DFT results

With r²SCAN, we obtain for As2 Hf1 Pd7 (I4/mmm, tetragonal) an average Bader charge of Hf of 1.88 e, an average Bader charge of Pd of -0.29 e and an average Bader charge of As of 0.08 e.
Calculations on Al12 Ru1 Y4 (Im-3m, cubic) with r²SCAN yield an average Bader charge of Y of 1.39 e, an average Bader charge of Ru of -3.82 e and an average Bader charge of Al of -0.15 e.
Calculations on Ag4Al7 (C2/m) with r²SCAN yield an average Bader charge of Ag of -0.69 e and an average Bader charge of Al of 0.40 e.
Calculations on Ba3 O4 P2 Se4 (P-1, triclinic) with r²SCAN yield an average Bader charge of Ba of 1.59 e, an average Bader charge of P of 2.20 e, an average Bader charge of O of -1.59 e and an average Bader charge of Se of -0.70 e.
With r²SCAN, we obtain for Fe1 Rh1 Si2 Zr1 (I-4m2, tetragonal) an average Bader charge of Zr of 1.69 e, an average Bader charge of Fe of -0.07 e, an average Bader charge of Rh of -1.41 e and an average Bader charge of Si of -0.11 e.
With r²SCAN, we obtain for Ga1 Pt1 (Pnma, orthorhombic) an average Bader charge of Pt of -0.82 e and an average Bader charge of Ga of 0.82 e.
Calculations on Ba3Sb2 (tribarium diantimonide) (P-3m1, trigonal) with r2SCAN+rVV10 yield an average Bader charge of Ba of 1.26 e and an average Bader charge of Sb of -1.89 e.
Calculations on Cu1 La2 Pt4 Sb3 (P-4m2, tetragonal) with r²SCAN yield an average Bader charge of La of 1.66 e, an average Bader charge of Pt of -1.10 e, an average Bader charge of Cu of 0.13 e and an average Bader charge of Sb of 0.31 e.
With r²SCAN, we obtain for Ba3 Si2 Zn1 (P21/c, monoclinic) an average Bader charge of Ba of 1.23 e, an average Bader charge of Zn of -0.52 e and an average Bader charge of Si of -1.59 e.
Calculations on Ca1 I1 O6 Sc1 (P-31c, trigonal) with r²SCAN yield an average Bader charge of Ca of 1.69 e, an average Bader charge of Sc of 2.12 e, an average Bader charge of I of 3.67 e and an average Bader charge of O of -1.25 e.
With r²SCAN, we obtain for Ag3 Al4 Ba2 Ga1 (P-4m2, tetragonal) an average Bader charge of Ba of 1.22 e, an average Bader charge of Ag of -1.40 e, an average Bader charge of Ga of -0.94 e and an average Bader charge of Al of 0.68 e.
Calculations on In3Zr3TiS8 (R-3m) with r²SCAN yield an average Bader charge of In of 0.70 e, an average Bader charge of Zr of 2.03 e, an average Bader charge of Ti of 1.70 e and an average Bader charge of S of -1.24 e.
Calculations on As1 Cd1 In1 S1 (R3m, rhombohedral) with r2SCAN+rVV10 yield an average Bader charge of Cd of 0.84 e, an average Bader charge of In of 0.94 e, an average Bader charge of As of -0.83 e and an average Bader charge of S of -0.95 e.
Calculations on Ca3 Cu4 Ga4 (I-43m, cubic) with r²SCAN yield an average Bader charge of Ca of 1.36 e, an average Bader charge of Cu of -0.50 e and an average Bader charge of Ga of -0.52 e.
Calculations on C12H8Cl2CoN4S2 (P-1, triclinic) with r2SCAN+rVV10 yield an average Bader charge of Co of 1.25 e, an average Bader charge of C of 0.29 e, an average Bader charge of N of -1.37 e, an average Bader charge of H of 0.10 e, an average Bader charge of S of 0.20 e and an average Bader charge of Cl of -0.22 e.
With r2SCAN+U, we obtain for Co3 Cr1 O16 P4 (Pm, monoclinic) an average Bader charge of Co of 1.84 e, an average Bader charge of Cr of 1.98 e, an average Bader charge of P of 3.87 e and an average Bader charge of O of -1.44 e.